Calculations on the wet chemical oxidation of the Si-Si bond of Si(SiH3)F2-SiH3 (Si cluster model) with aqueous H2SO5 (3 further explicit waters, etchant at 1 mol/L, its parts already together, multistep oxidation) with r²SCAN-D4/SMD//B3LYP-D4 (remark: this method missed its lab check) yield a Gibbs free energy of the intermediate (adduct) relative to the separated reactants at 25 °C of 52.9 kJ/mol, a ΔG(TS2) vs. separated reactants (Si–O formation, Si–Si and O–O scission, H transfer, 25 °C) of 45.0 kJ/mol and a Gibbs free energy change from the separated reactants to the product complex at 25 °C of -509.4 kJ/mol.